Simulation summary

1. Y3PSbAs [C2/m, #12]: DFT-LDA density of states within about 0.4 eV of the Fermi level 0.159 states/eV per atom
2. Y4AlS3 (yttrium aluminum sulfide) [Cmmm, #65], point defect O_{S} (site 2 of 2), substitution level 1/12: DFT (PBEsol) density of states within about 0.4 eV of the Fermi level 0.393 states/eV per atom
3. Ti2SiAs3 [P-4m2, #115]: rSCAN density of states within about 0.4 eV of the Fermi level 0.316 states/eV per atom
4. Mo-Ru-Al compound MoRu3Al2 [P4/mmm, #123], point defect Zn_{Al}, substitution level 1/8: DFT (PBEsol) density of states within about 0.4 eV of the Fermi level 0.681 states/eV per atom
5. Ca6InO8 [Fm-3m]: HSE06 hybrid DFT (remark: doubtful: the average over energy may be far from the value at the Fermi level itself, and can even change the other way) density of states within about 0.4 eV of the Fermi level 0.346 states/eV per atom
6. ordered W0.75Mo0.25Mn2 [P3m1, #156]: r2SCAN+rVV10 density of states within about 0.4 eV of the Fermi level 1.200 states/eV per atom
7. Mg-Sc-Cu compound Mg2Sc2Cu [I4/mmm, #139]: DFT (PBEsol) (remark: doubtful: the average over energy may be far from the value at the Fermi level itself, and can even change the other way) density of states within about 0.4 eV of the Fermi level 0.928 states/eV per atom
8. Nb-Mo-Co compound Nb6Mo5Co [Immm, #71]: HSE06 hybrid DFT density of states within about 0.4 eV of the Fermi level 0.473 states/eV per atom
9. W-Cr compound WCr [Pm-3m, #221]: TPSS density of states within about 0.4 eV of the Fermi level 0.539 states/eV per atom
10. SrMg4Ge3 (strontium magnesium germanide) [P4/mmm, #123]: vdW-DF-cx density of states within about 0.4 eV of the Fermi level 0.173 states/eV per atom
11. Zr-V-Ag compound ZrVAg [P4/nmm, #129], point defect Nb_{V}, substitution level 1/8: HSE06 hybrid DFT density of states within about 0.4 eV of the Fermi level 0.652 states/eV per atom
12. Zr2MoRh [P4/mmm], Pb substituting for Mo, 1 in 8: r2SCAN meta-GGA density of states within about 0.4 eV of the Fermi level 0.759 states/eV per atom
13. Nb-V compound NbV2 [Fd-3m, #227]: DFT (PBEsol) density of states within about 0.4 eV of the Fermi level 1.264 states/eV per atom
14. Pd-In compound Pd2In3 [P-3m1, #164], point defect As_{In} (6-fold site), substitution level 1/18: r2SCAN meta-GGA density of states within about 0.4 eV of the Fermi level 0.301 states/eV per atom
15. Y-Ir-Rh compound Y2IrRh [Fm-3m, #225], point defect Ni_{Ir}, substitution level 1/8: vdW-DF2 density of states within about 0.4 eV of the Fermi level 0.486 states/eV per atom
16. TiMo5PtAl [Pmm2]: vdW-DF2 density of states within about 0.4 eV of the Fermi level 0.981 states/eV per atom
17. HfW3Mo4N8 (hafnium tungsten molybdenum nitride) [Pm, #6], point defect O_{N} (site 2 of 8), substitution level 1/16: HSE12 density of states within about 0.4 eV of the Fermi level 0.228 states/eV per atom
18. Cu-In-Al compound CuInAl [Ima2, #46]: MS2 density of states within about 0.4 eV of the Fermi level 0.341 states/eV per atom
19. Ba-Ca-Al-Sn compound Ba4CaAl5Sn [P-6m2, #187]: HSE06 hybrid DFT density of states within about 0.4 eV of the Fermi level 0.288 states/eV per atom
20. Zr-Pd-Zn compound Zr3PdZn8 [Cm, #8], neutral point defect V_{Zn} (site 1 of 4), calculated in a cell of 36 atoms: BEEF-vdW density of states within about 0.4 eV of the Fermi level 0.623 states/eV per atom
21. LaZnNiGe2 (lanthanum zinc nickel germanide) [I-4m2, #119], point defect In_{Zn}, substitution level 1/5: DFT (PBEsol) density of states within about 0.4 eV of the Fermi level 0.287 states/eV per atom
22. Si5C2Sn3 [Cm], neutral Sn-on-Si antisite (next to 3 Si and 1 Sn), 30-atom cell: r2SCAN meta-GGA density of states within about 0.4 eV of the Fermi level 0.176 states/eV per atom
23. Co4InO8 (cobalt indium oxide) [F-43m, #216]: BEEF-vdW density of states within about 0.4 eV of the Fermi level 0.864 states/eV per atom, spin polarisation near the Fermi level -31.41 %, largest spin moment on one atom 0.203 μB
24. Ru-Ni-Cu-Al compound RuNiCu8Al2 [P3m1, #156], point defect Au_{Ni}, substitution level 1/4: HSE06 hybrid DFT density of states within about 0.4 eV of the Fermi level 0.341 states/eV per atom